Computed values

## Ca4Ag4Bi4Ge4(OH)3Se14Cl (space group P21/m)
r²SCAN+rVV10 results
computed isolated monolayer bandgap: 0.82 eV

## Y-W-Pd compound YWPd6 (space group P4/mmm)
r²SCAN results
magnetic moment per atom: 0.15 Bohr magnetons per atom